## trirutile Ta2VO6, bismuth dopant on a tantalum site, 1 out of 8
DFT-HSE06 results
remark: not the ground state; doubtful
calculated width of the largest electronic gap close to EF: 1.172 eV